Calculations on a V atom (in C6H14O3V; bonded to 3 O, and to 2 O of the surface) of the adsorbed product of the step O-H* + VO(OiPr)3 → O-VO(OiPr)2* + iPrOH on (-111)-oriented monoclinic HfO2 after surface hydroxylation (2.3 × 10¹⁴ terminal and 2.3 × 10¹⁴ bridging OH groups/cm²) (coverage 0.76 per nm²) with PBEsol ΔSCF on r2SCAN+rVV10 geometries (remark: its lab check passed, but had no case like this; its calibration, in a metal, may not carry over; the product may have lower forms; less sure, as electrons probably drifted into a level that the hole pulls down; less sure for a transition metal in a compound) yield an E_B(V 2p3/2) (adsorbate-free surface E_vac = 0, calibrated to one experimental line) of 521.50 eV.